{"formula": "BaNiSn", "sg": "P213, No. 198", "case": "(001)-oriented surface, 10.3 Å film", "xc": "MGGAC", "work function [eV]": 3.04}
{"formula": "PuOF (plutonium(III) oxyfluoride)", "sg": "P4/nmm, No. 129", "xc": "rMS-RPBEl", "remark": "doubtful", "density of states within about 0.2 eV of the Fermi level [states/eV per atom]": 1.617, "spin polarisation near the Fermi level [%]": 100}